First-principles data

Q: What does PBEsol give for a slab cut parallel to the (100) plane of Ga<sub>3</sub>Zr (thickness of about 10 Å, with substitution of the outermost Ga by Cd)?
A: The mean nearest-neighbour distance is 2.795 Å, the separation of the outermost nuclei along the surface normal is 8.480 Å and the substituent–host nearest-neighbor distance in the film is 3.001 Å.

Task: estimate the PBE+D3(BJ) result for a nanosheet of GaS (space group P6<sub>3</sub>mc) (N = 2 layers).
Answer: cleaving energy 0.29 J/m²

Task: estimate the PET-MAD-S 1.6 (machine-learned potential) result for ZrHfAl<sub>4</sub>C<sub>5</sub> (space group R3m).
Answer: polycrystalline shear modulus in the Voigt-Reuss-Hill approximation 139.9 GPa, modulus of elasticity (Hill average) 332.4 GPa, highest Γ-point phonon frequency of the simulation cell 845.4 cm-1 and mixing energy relative to Al<sub>4</sub>Zr<sub>2</sub>C<sub>5</sub> and Al<sub>4</sub>Hf<sub>2</sub>C<sub>5</sub> in the R-3m structure -0.022 meV atom⁻¹

Q: What does LDA give for Al<sub>4</sub>Ni<sub>5</sub>Cu<sub>7</sub> (space group P-43m)?
A: The N(E) within ~0.4 eV of E<sub>F</sub> is 0.434 states/eV per atom.

Task: estimate the r2SCAN result for the (010) CoFe<sub>5</sub> surface (space group Cmmm) (6.0 Å thin film) (remark: doubtful: it includes the strain energy of another functional's geometry).
Answer: surface energy γ 2.56 J/m²

Q: What does optB88-vdW give for neutral Te on the Ti site (TeTi) in TiMoSe<sub>2</sub>Te<sub>2</sub> (space group P3m1) (24-atom simulation cell, with respect to the elemental phases) (remark: doubtful: it includes the strain energy of another functional's geometry)?
A: The formation energy E<sub>f</sub> is 4.22 eV.

Q: What does PBEsol give for neutral Li in an interstitial position (Li<sub>i</sub>) in rock-salt NaCl (32 atoms/cell)?
A: The displacement d<sub>max</sub> of the most displaced host atom is 0.364 Å.

Q: What does rigid-ion Morse (force field) give for TiSnO4 (space group I-4m2)?
A: The atomic volume is 12.3 Å^3/atom.

Task: estimate the PBEsol result for TaTiC (space group P3m1).
Answer: a 3.052 Å, cell parameter along the c axis 4.881 Å, density ρ 10.15 g/cm³, mean nearest-neighbour distance 2.135 Å and minimum atomic pair distance r<sub>min</sub> 2.120 Å

Task: estimate the TPSS result for In at the Pt position (InPt) in vacancy-ordered double perovskite PtCs<sub>2</sub>Br<sub>6</sub> (sublattice concentration 1/4) (remark: doubtful).
Answer: net spin magnetisation per cell 0.001 μ_B and largest on-site spin moment 0.000 μ_B

Q: What does PBEsol give for the (100) Na<sub>3</sub>HF<sub>2</sub> surface (space group C2/m) (15.1 Å thin film)?
A: The conduction band minimum below the vacuum level is 0.86 eV.

Q: What does revPBE give for InAgRb<sub>2</sub>Cl<sub>6</sub> double perovskite?
A: The formation energy from the elements is -1.46 eV per atom.

Q: What does LDA give for a neutral Al vacancy (site 2 of 2) in Sc3InAl2N6 (space group C2) (36-atom cell, from the pure elements) (remark: doubtful: it includes the strain energy of another functional's geometry)?
A: The formation energy E<sub>f</sub> is 7.93 eV.

Q: What does HSE06 give for the (110) surface of ScInN2 (space group P4/mmm) (9.1 Å film)?
A: The calculated band gap is 0.98 eV.

Task: estimate the PBE+D3 result for the (11-20) Al<sub>3</sub>PAs<sub>2</sub> surface (space group P3m1) (8.0 Å thin film).
Answer: VBM depth below vacuum 5.47 eV

Task: estimate the SevenNet-0+D3(BJ) (machine-learned potential) result for neutral H in an interstitial position (H<sub>i</sub>) in spinel Al<sub>2</sub>CdO<sub>4</sub> (28-atom simulation cell, with respect to the elemental phases).
Answer: formation energy E<sub>f</sub> 1.64 eV

Q: What does PBE give for Al<sub>6</sub>As<sub>5</sub>Sb (space group P3m1)?
A: The a is 4.113 Å and the cell parameter along the c axis is 20.15 Å.

Task: estimate the vdW-DF2 result for GeSi<sub>3</sub> (space group Fmm2).
Answer: calculated maximum gap around the Fermi energy 0.306 eV and calculated energy gap between occupied and unoccupied states 0.306 eV

Q: What does HSE06 give for the (110) CsCl-type CsI surface (15.9 Å thin film)?
A: The conduction band minimum below the vacuum level is 1.19 eV.
As measured, CsI (Pm-3m) has an electron affinity of 0.1 eV.

Task: estimate the optB88-vdW result for the (11-20) rhombohedral GeTe surface (6.2 Å thin film).
Answer: conduction band minimum below the vacuum level 4.28 eV
Experimentally, GeTe (R3m) has an electron affinity of 4.2 eV (2e+20 carriers per cm³, from Al-Al2O3-GeTe junction, tunnelling).

Q: What does PBEsol give for the (001) Cs<sub>2</sub>O surface (space group Pnnm) (6.3 Å thin film)?
A: The mean nearest-neighbour distance is 2.698 Å, the film thickness measured between the outermost atomic centers is 4.576 Å and the minimum atomic pair distance r<sub>min</sub> is 2.644 Å.

Q: What does LDA give for a neutral Ba vacancy (site 1 of 2) in BaNbO3 (space group P63/mmc) (30-atom cell, from the pure elements) (remark: doubtful)?
A: The formation energy E<sub>f</sub> is 3.85 eV.

Q: What does SCAN give for the (010) TiHfO<sub>4</sub> surface (space group P2<sub>1</sub>/m) (3.6 Å thin film) (remark: doubtful: the cells may differ in a second way, such as a distortion that only some of them made, so their differences needn't come from the stated change)?
A: The VBM depth below vacuum is 8.22 eV.

Q: What does PBEsol give for N at the O position (NO) (next to 2 Hf and 1 Sn) in SnHfO<sub>4</sub> (space group I4<sub>1</sub>md) (6.25% N-doped)?
A: The net spin magnetisation per cell is 0.998 μ_B and the largest on-site spin moment is 0.526 μ_B.

Q: What does r2SCAN give for SnGe<sub>4</sub> (space group C2/m)?
A: The formation energy from the elements is 0.03 eV per atom.

Task: estimate the PBEsol result for a neutral Cu vacancy defect (VCu) in Al<sub>4</sub>Cu (space group Immm) (35-atom supercell, Al-rich conditions).
Answer: formation energy E<sub>f</sub> 0.78 eV

Task: estimate the LDA result for the (11-20) surface of RuNiAl6 (space group P-6m2) (10.4 Å film).
Answer: WF 4.68 eV

Task: estimate the PBE result for the (010) ZrHfN surface (space group Cmmm) (15.4 Å thin film).
Answer: WF 3.30 eV

Task: estimate the PBEsol result for Mg<sub>6</sub>AsP<sub>3</sub> (space group R-3m).
Answer: v<sub>t</sub> (polycrystal) 3.983 km/s and Debye temperature from elastic constants 469.8 K

Task: estimate the r2SCAN result for a neutral Si vacancy defect (VSi) in CsCl-type SiRu (space group Pm-3m) (32-atom supercell, Ru-rich conditions).
Answer: formation energy E<sub>f</sub> -0.40 eV

Task: estimate the HSE06 result for the (11-20) Li<sub>5</sub>NCl<sub>2</sub> surface (space group R-3m) (7.2 Å thin film).
Answer: VBM depth below vacuum 4.15 eV

Q: What does PBE give for a neutral In vacancy defect (VIn) in In<sub>4</sub>BaSi<sub>3</sub> (space group P4/mmm) (32 atoms/cell)?
A: The average outward movement of the atoms coordinating the defect site is 0.059 Å and the displacement d<sub>max</sub> of the most displaced host atom is 0.155 Å.